Simulation summary

- Ta(CH3CH(CH2)CH3)(CH3)3Cl on the Al termination of Al3Ta(110): rev-vdW-DF2 (remark: some starts fell apart, so it may be short-lived) shortest bond from adsorbate Ta to surface Ta 2.79 Å, shortest bond from adsorbate Ta to surface Al 2.84 Å, shortest bond from adsorbate C to surface Al 2.12 Å, shortest bond from adsorbate Cl to surface Al 2.31 Å, longest Ta-C bond length within the adsorbate 2.55 Å, longest C-C bond length within the adsorbate 1.56 Å